DFT results

wurtzite ZnSe (space group P6₃mc, hexagonal), -0.75% uniaxial deformation along [11̄00]
functional: optB88-vdW
calculated energy band gap: 1.1 eV
experimental value: unstrained ZnSe (wurtzite, P63mc): band gap 2.8 eV (0 K, direct)

Cu2TiSe2Te (space group Imm2), +3% biaxial strain in the (001) plane, other dimensions held
functional: r²SCANh
calculated energy band gap: 1.1 eV

Al3 B1 N1 P3 (space group Cm, monoclinic), +2% biaxial strain parallel to (010), zero out-of-plane strain
functional: LDA
calculated energy band gap: 0.0 eV

Cd1 Mg1 O4 Sn2 (space group Pmm2, orthorhombic)
functional: HSE06+D3
calculated energy band gap: 0.9 eV